DFT results

1. Al5Co2Ti (I4/mmm): r2SCAN meta-GGA (remark: metallic, and in good metals electrons carry most of the heat) compressional wave velocity 7.77 km s⁻¹, transverse sound velocity 4.72 km s⁻¹, average speed of sound 5.22 km s⁻¹, Debye temperature TD 652 K, κph,min 1.7 W m⁻¹ K⁻¹
2. Cs2Na(CO3)2 (R-3m): r2SCAN meta-GGA (remark: metallic, and in good metals electrons carry most of the heat) compressional wave velocity 3.11 km s⁻¹, transverse sound velocity 1.42 km s⁻¹, average speed of sound 1.61 km s⁻¹, Debye temperature TD 188 K, κph,min 0.51 W m⁻¹ K⁻¹
3. Co7Ni9 (Pm-3m): r2SCAN meta-GGA (remark: metallic, and in good metals electrons carry most of the heat) compressional wave velocity 5.61 km s⁻¹, transverse sound velocity 2.68 km s⁻¹, average speed of sound 3.01 km s⁻¹, Debye temperature TD 404 K, κph,min 1.2 W m⁻¹ K⁻¹
4. Ni5SbP (P4/mmm): r2SCAN meta-GGA (remark: metallic, and in good metals electrons carry most of the heat) compressional wave velocity 5.68 km s⁻¹, transverse sound velocity 2.76 km s⁻¹, average speed of sound 3.10 km s⁻¹, Debye temperature TD 402 K, κph,min 1.2 W m⁻¹ K⁻¹